PBE gives Ta5WC6 (Cmmm) a heat of formation of -0.52 eV/atom.
PBE+D3(BJ) predicts that Br8 Sb1 V1 (P2) has a heat of formation of -0.85 eV/atom.
SCAN predicts that η-AuSn<sub>4</sub> (Ccce) (remark: doubtful: it includes the strain energy of another functional's geometry) has a heat of formation of -0.04 eV/atom. In experiments on AuSn4 (η, PtSn4 type, Aea2), the formation enthalpy is -39.5 kJ/mol.
r2SCAN predicts that Sn2GeSiO8 (R3m) has a heat of formation of -1.83 eV/atom.
PBE predicts that Al1 Ga1 S3 (R-3) has a heat of formation of -0.78 eV/atom.
PBE gives cubic HfO2 (Fm-3m) (remark: doubtful: it includes the strain energy of another functional's geometry) a heat of formation of -3.45 eV/atom. As measured, HfO2 (phase not stated) has a formation enthalpy of -271.5 kcal/mol, or -3.924 eV/atom (298 K).
PBE gives Cd2 Mg1 O3 (P3m1) a heat of formation of -1.49 eV/atom.
PBEsol gives Cu1 H3 Pb1 (Pm-3m) a heat of formation of 0.32 eV/atom.
PBE gives Ga3 Ta2 (P4/m) a heat of formation of -0.14 eV/atom.
PBEsol predicts that Al1 Ga2 P2 Sb1 (P3m1) has a heat of formation of -0.28 eV/atom.
SevenNet-0 (machine-learned potential) gives Ba2Ag2PSb (P-6m2) a heat of formation of -0.78 eV/atom.
MACE-MPA-0 (machine-learned potential) gives MgSnSTe (P4/mmm) a heat of formation of -0.62 eV/atom.